DFT results

formula  symmetry  case  functional  remark  result  experimental value
TaNb<sub>3</sub>N<sub>4</sub>  P-6m2  carbon atom occupying a nitrogen lattice site (next to 6 Nb), on 1 of 16 sublattice sites  vdW-DF-cx  doubtful: it includes the strain energy of another functional's geometry  substitution energy 2.34 eV  -
germanium dioxide  -  (0001) surface slab, t ≈ 10 Å, outermost O atoms replaced with Se  HSE06  doubtful: the step to a band edge, which was taken from another method's bands, may not hold here  calculated band gap 0.28 eV  -
potassium aluminum molybdate (10-10)  P-3m1  thickness t = 9.7 Å  PBEsol  doubtful: it includes the strain energy of another functional's geometry  surface energy 1.99 J/m2  -
RuFe<sub>2</sub>Ni (110)  P4/mmm  thickness t = 6.3 Å  PBE  -  density of states within about 0.2 eV of the Fermi level 1.583 states/eV per atom; spin polarisation near the Fermi level -10.62 %; largest spin moment on one atom 2.970 μB  -
GaSc<sub>3</sub>B<sub>2</sub>N<sub>6</sub>  Cm  -  PET-OMAD-S+D3(BJ) (machine-learned potential)  -  energy of formation -1.20 eV/atom  -
NiAgCu<sub>2</sub>  P2<sub>1</sub>/m  -  PBEsol  -  lowest optical phonon at the zone centre (negative if imaginary) 70.77 cm⁻¹  -
Cd<sub>6</sub>SSe<sub>5</sub>  P3m1  neutral missing cadmium atom (site 5 of 6), supercell size: 36 atoms  PBE  doubtful: the moment doesn't fit the electron count, so bands are partly filled on this k-mesh  net spin moment of the cell 1.346 μB; largest spin moment on one atom 0.149 μB  -
W2Se3Te  P3m1  Bi substituting for W (next to 6 Se), 1 in 8  MACE-MPA-0+D3(BJ) (machine-learned potential)  -  substitution energy 3.12 eV  -
CdZn<sub>3</sub>O<sub>4</sub>  Amm2  -  MACE-MPA-0+D3(BJ) (machine-learned potential)  -  energy of formation -1.41 eV/atom  -
In4GaAs2Sb3  Cm  neutral In vacancy (next to 1 As and 3 Sb), 30-atom cell  LDA  doubtful: the moment doesn't fit the electron count, so bands are partly filled on this k-mesh  net spin moment of the cell 0.552 μB; largest spin moment on one atom 0.137 μB  -
TiTaN  Cmmm  (100) surface, 3.5 Å film  PET-OMat-S (machine-learned potential)  -  surface energy 2.27 J/m2  -
Cs<sub>2</sub>SnBrCl<sub>5</sub>  I4mm  -  PBEsol  -  shear modulus (Hill average) 6.17 GPa; Young's modulus (Hill average) 15.62 GPa; highest zone-centre vibration of the computed cell 290.5 cm⁻¹; energy of mixing from Cs2SnCl6 and Cs2SnBr6 in the Fm-3m structure 2.289 meV/atom; Poisson's ratio (Hill average) 0.265; longitudinal speed of sound in a polycrystal 2.269 km/s  -
Pt<sub>5</sub>NiSi<sub>3</sub> (010)  Amm2  thickness t = 22.5 Å  PBE  -  work function 5.20 eV  -
W<sub>2</sub>MoGeSi<sub>5</sub> (010)  Cm  thickness t = 4.6 Å  PBE  -  work function 4.53 eV  -
FeScO<sub>3</sub>  R32  neutral missing oxygen atom (next to 2 Fe), supercell size: 40 atoms  r²SCAN  -  net spin moment of the cell 0.000 μB; largest spin moment on one atom 3.772 μB  -
PdPtNi<sub>2</sub>Ge<sub>2</sub>Si<sub>2</sub>  Pm  -  PBE  doubtful: it includes the strain energy of another functional's geometry  energy of mixing from PdNiGeSi and PtNiGeSi in the Pmn21 structure -0.190 meV/atom  -
wurtzite boron nitride (11-20)  -  thickness t = 8.9 Å  PBEsol  -  electron affinity 2.92 eV  BN (cubic, F-43m): electron affinity -0.3 eV
Al<sub>2</sub>PbGeI<sub>2</sub>  -  silicon atom occupying a germanium lattice site in a sheet, on 1 of 4 sublattice sites  PBE  -  lattice constant a 4.064 Å; height between the outermost atoms 8.655 Å; mean distance from the doped site to its 6 nearest neighbours 2.753 Å; change in area per atom -0.286 %  -
MnCoPdNi  Pmm2  -  AM05  -  volume 12.1 Å³/atom  -
MnRhP<sub>4</sub>  P2/m  -  CHGNet 0.3.0 (machine-learned potential)  -  volume 13.9 Å³/atom  -
Pd<sub>6</sub>GeSi<sub>2</sub>  P3  neutral interstitial nitrogen atom, supercell size: 27 atoms  PBE  -  largest shift of a host atom 0.393 Å  -
iron(II) sulfide  P4/nmm  atomically thin sheet, 1 layer thick  PBE+D3(BJ)  -  cleavage energy 0.48 J/m2  -
Cs<sub>2</sub>TiBrICl<sub>4</sub> (100)  I4mm  thickness t = 11.1 Å  B3LYP  -  electron affinity 4.14 eV  -
W3GeSi5  Imm2  (010) surface, 19.5 Å film  PBEsol  -  density of states within about 0.2 eV of the Fermi level 0.364 states/eV per atom  -
MgZn2-type HfAl<sub>2</sub>  -  -  r²SCAN  -  lattice constant a 5.222 Å; lattice constant c 8.652 Å  a = 5.23, c = 8.651 Å (Zn2Mg type)
Zr<sub>2</sub>Co<sub>2</sub>PSb (11-20)  R3m  thickness t = 6.3 Å  PBE  -  mean distance to the nearest neighbour 2.427 Å; distance between the film's outermost nuclei 4.657 Å; shortest distance between two atoms 2.332 Å  -
YBr3  C2/m  sheet, 2 layers  PBE+D3(BJ)  -  ionization energy 7.41 eV  -
SnGe3O8  Immm  neutral Ge vacancy (site 2 of 2), 36-atom cell  PBE  -  net spin moment of the cell 3.917 μB; largest spin moment on one atom 0.475 μB  -
Nb<sub>2</sub>MoN<sub>3</sub> (100)  Cmcm  thickness t = 13.1 Å  r²SCAN+D3(BJ)-ATM  doubtful: it includes the strain energy of another functional's geometry  surface energy 2.87 J/m2  -
SrCa<sub>3</sub>O<sub>4</sub> (11-20)  R-3m  thickness t = 6.9 Å  PBE  doubtful: it includes the strain energy of another functional's geometry  surface energy 1.31 J/m2  -
Ga4AlAs5  Cm  -  r²SCAN  -  lattice constant a 6.945 Å; lattice constant b 4.011 Å; lattice constant c 16.51 Å  -
BaGa<sub>2</sub>As<sub>2</sub> (010)  P2<sub>1</sub>/c  thickness t = 19.7 Å  HSE06@PBE  -  electron affinity 2.41 eV  -